Computed values

A Ga atom (neighbours O at 1.83, 1.85, 1.88 and 1.91 Å; nearest metal Ga at 2.90 Å; 1.93 Å from the defect) at an O vacancy (charge +2; the missing O was bonded to 2 Ga and 1 Zn; nearest metals Zn at 1.9 Å, Ga at 1.9 Å, Ga at 3.0 Å, Zn at 3.3 Å and Ga at 3.5 Å) in amorphous Ga-Zn oxide (Ga:Zn = 2:1) was studied in r²SCAN (remark: not checked against measurements; a learned potential made the glass; without the cell's charged background, about 0.2 eV higher per unit of positive charge; with the core hole its sign may differ), where its Ga 1s binding energy shift in the initial-state approximation, relative to the Ga mean in the pristine film equals 0.92 eV and its initial-state Ga 1s core-level binding energy shift relative to the same atom in the defect-free structure equals 1.03 eV.

Within r²SCAN, a Ga atom (bonded to 4 O; 3.72 Å from the defect) at interstitial H (charge -1; as H on metal; nearest metals Zn at 1.7 Å, Ga at 1.8 Å, Zn at 3.1 Å, Zn at 3.2 Å and Ga at 3.2 Å) in amorphous Ga-Zn mixed oxide with a molar Ga-to-Zn ratio of 1:1 (remark: not checked against measurements; a learned potential made the glass; usually not the lowest form at this charge; without the cell's charged background, about 0.2 eV higher per unit of positive charge; with the core hole its sign may differ) is found to have a Ga 1s binding energy shift in the initial-state approximation, relative to the Ga mean in the pristine film of -0.10 eV and an initial-state Ga 1s core-level binding energy shift relative to the same atom in the defect-free structure of -0.13 eV.

Within r²SCAN, a Ga atom (bonded to 4 O; 3.98 Å from the defect) at interstitial H (charge +1; as a hydroxyl; nearest metals Zn at 2.4 Å, Ga at 2.6 Å, In at 2.7 Å, Ga at 2.9 Å and Ga at 3.3 Å) in amorphous In-Ga-Zn-O (In:Ga:Zn = 1:4:1) (remark: not checked against measurements; a learned potential made the glass; without the cell's charged background, about 0.2 eV higher per unit of positive charge; with the core hole its sign may differ) is found to have a Ga 1s binding energy shift in the initial-state approximation, relative to the Ga mean in the pristine film of 0.07 eV and an initial-state Ga 1s core-level binding energy shift relative to the same atom in the defect-free structure of 0.11 eV.

Within r²SCAN, a Ga atom (with a share of the trapped electrons; neighbours O at 1.91, 1.92 and 1.93 Å; nearest metal Ga at 2.47 Å; 2.02 Å from the defect) at an O vacancy (charge 0; the missing O was bonded to 2 Ga and 1 Zn; nearest metals Ga at 0.9 Å, Ga at 2.0 Å, Zn at 2.2 Å, Zn at 2.9 Å and Ga at 3.2 Å) in amorphous In-Ga-Zn-O (In:Ga:Zn = 2:3:1) (remark: not checked against measurements; a learned potential made the glass; includes a lasting rearrangement of the glass; with the core hole its sign may differ) is found to have a Ga 1s binding energy shift in the initial-state approximation, relative to the Ga mean in the pristine film of 0.20 eV and an initial-state Ga 1s core-level binding energy shift relative to the same atom in the defect-free structure of -0.03 eV.

A Ga atom (bonded to 4 O; 2.39 Å from the defect) at interstitial H (charge +1; as a hydroxyl; nearest metals Ga at 2.4 Å, Ga at 2.5 Å, Ga at 2.6 Å, Ga at 2.8 Å and Ga at 3.1 Å) in amorphous In-Ga mixed oxide with a molar In-to-Ga ratio of 1:5 was studied in r²SCAN (remark: not checked against measurements; a learned potential made the glass; includes a lasting rearrangement of the glass; without the cell's charged background, about 0.2 eV higher per unit of positive charge; with the core hole its sign may differ), where its Ga 1s binding energy shift in the initial-state approximation, relative to the Ga mean in the pristine film equals -0.24 eV and its initial-state Ga 1s core-level binding energy shift relative to the same atom in the defect-free structure equals 0.08 eV.

A Ga atom (bonded to 4 O; 2.46 Å from the defect) at interstitial H (charge +1; as a hydroxyl; nearest metals Zn at 2.3 Å, Ga at 2.5 Å, Ga at 2.6 Å, Zn at 2.7 Å and Ga at 3.1 Å) in amorphous In-Ga-Zn-O (In:Ga:Zn = 1:3:6) was studied in r²SCAN (remark: not checked against measurements; a learned potential made the glass; without the cell's charged background, about 0.2 eV higher per unit of positive charge; with the core hole its sign may differ), where its Ga 1s binding energy shift in the initial-state approximation, relative to the Ga mean in the pristine film equals 0.63 eV and its initial-state Ga 1s core-level binding energy shift relative to the same atom in the defect-free structure equals 0.61 eV.

Within r²SCAN, a Ga atom (bonded to 4 O and 1 H; to 6 O without the defect; 1.74 Å from the defect) at an O vacancy with one H 3.6 Å away (charge -1; as H on metal; the missing O was bonded to 2 In, 1 Ga and 1 Zn; the metals nearest to the vacant site are Zn at 1.8 Å, In at 1.8 Å, Zn at 2.5 Å, In at 2.7 Å and In at 3.5 Å) in amorphous In-Ga-Zn-O (In:Ga:Zn = 4:1:1) (remark: not checked against measurements; a learned potential made the glass; it may ionize in a larger cell; metals trap two of the electrons, and in HSE06 such forms are almost never as stable as charge +1; without the cell's charged background, about 0.2 eV higher per unit of positive charge; with the core hole its sign may differ) is found to have a Ga 1s binding energy shift in the initial-state approximation, relative to the Ga mean in the pristine film of -0.07 eV and an initial-state Ga 1s core-level binding energy shift relative to the same atom in the defect-free structure of 0.07 eV.

A Ga atom (bonded to 4 O; 3.10 Å from the defect) at interstitial H (charge +1; as a hydroxyl; nearest metals Zn at 2.4 Å, Zn at 2.6 Å, Zn at 3.1 Å, Ga at 3.1 Å and Zn at 3.1 Å) in amorphous Ga-Zn mixed oxide with a molar Ga-to-Zn ratio of 1:5 was studied in r²SCAN (remark: not checked against measurements; a learned potential made the glass; without the cell's charged background, about 0.2 eV higher per unit of positive charge; with the core hole its sign may differ), where its Ga 1s binding energy shift in the initial-state approximation, relative to the Ga mean in the pristine film equals 0.07 eV and its initial-state Ga 1s core-level binding energy shift relative to the same atom in the defect-free structure equals 0.15 eV.

A Ga atom (bonded to 4 O; 3.68 Å from the defect) at interstitial H (charge -1; as H on metal; nearest metals Ga at 1.6 Å, Ga at 1.8 Å, Ga at 2.8 Å, Ga at 2.8 Å and Ga at 3.0 Å) in Ga2O3 with an amorphous structure was studied in r²SCAN (remark: not checked against measurements; a learned potential made the glass; usually not the lowest form at this charge; includes a lasting rearrangement of the glass; without the cell's charged background, about 0.2 eV higher per unit of positive charge; with the core hole its sign may differ), where its Ga 1s binding energy shift in the initial-state approximation, relative to the Ga mean in the pristine film equals -0.10 eV and its initial-state Ga 1s core-level binding energy shift relative to the same atom in the defect-free structure equals 0.11 eV.

Within r²SCAN, a Ga atom (bonded to 4 O; to 5 O without the defect; 2.13 Å from the defect) at an O vacancy holding one H (charge +1; as H on metal; the missing O was bonded to 3 Ga; nearest metals Ga at 1.9 Å, Ga at 2.0 Å, Ga at 2.1 Å, Ga at 3.0 Å and Ga at 3.5 Å) in amorphous Ga-Zn mixed oxide with a molar Ga-to-Zn ratio of 5:1 (remark: not checked against measurements; a learned potential made the glass; without the cell's charged background, about 0.2 eV higher per unit of positive charge; with the core hole its sign may differ) is found to have a Ga 1s binding energy shift in the initial-state approximation, relative to the Ga mean in the pristine film of 0.31 eV and an initial-state Ga 1s core-level binding energy shift relative to the same atom in the defect-free structure of 0.27 eV.

A Ga atom (bonded to 4 O; 2.58 Å from the defect) at an O vacancy holding two H (charge +2; as one H on metal and a hydroxyl; the missing O was bonded to 1 In and 2 Zn; nearest metals Zn at 1.9 Å, Zn at 2.0 Å, In at 2.1 Å, In at 3.3 Å and Ga at 3.4 Å) in amorphous In-Ga-Zn oxide (In:Ga:Zn = 3:1:2) was studied in r²SCAN (remark: not checked against measurements; a learned potential made the glass; without the cell's charged background, about 0.2 eV higher per unit of positive charge; with the core hole its sign may differ), where its Ga 1s binding energy shift in the initial-state approximation, relative to the Ga mean in the pristine film equals 0.04 eV and its initial-state Ga 1s core-level binding energy shift relative to the same atom in the defect-free structure equals 0.19 eV.

A Ga atom (bonded to 5 O; to 4 O without the defect; 2.43 Å from the defect) at interstitial H (charge +1; as a hydroxyl; nearest metals Ga at 2.4 Å, In at 2.6 Å, Zn at 2.9 Å, In at 3.1 Å and In at 3.2 Å) in amorphous In-Ga-Zn-O (In:Ga:Zn = 5:1:6) was studied in r²SCAN (remark: not checked against measurements; a learned potential made the glass; without the cell's charged background, about 0.2 eV higher per unit of positive charge; with the core hole its sign may differ), where its Ga 1s binding energy shift in the initial-state approximation, relative to the Ga mean in the pristine film equals 0.14 eV and its initial-state Ga 1s core-level binding energy shift relative to the same atom in the defect-free structure equals -0.07 eV.